Calculated properties

## titanium orthosilicate [P-3m1]
rigid-ion Morse (force field) results
remark: without LO-TO splitting
maximum zone-center phonon frequency (no LO-TO splitting): 1113 cm^-1

## titanium nitride bromide, freestanding sheet
GGA-PBE results
remark: without LO-TO splitting
maximum zone-center phonon frequency (no LO-TO splitting): 625 cm^-1